DFT results

D022 NbAl3 (I4/mmm) / GGA-PBE (remark: doubtful) / intraband plasma energy for polarisation parallel to the basal plane 1.559 eV / intraband plasma energy for polarisation parallel to the c axis 1.763 eV / c-axis resistivity–mean free path product 55.09 10⁻¹⁶ Ω m²
CoAg (P4/nmm, No. 129) / GGA-PBE / intraband plasma energy for polarisation parallel to the basal plane 6.529 eV / intraband plasma energy for polarisation parallel to the c axis 5.319 eV / ρ × λ (directional average) 8.465 10⁻¹⁶ Ω m² / bulk resistivity × MFP, basal plane 7.010 10⁻¹⁶ Ω m² / c-axis resistivity–mean free path product 14.47 10⁻¹⁶ Ω m² / Poisson's ratio from the Hill-averaged bulk and shear moduli 0.336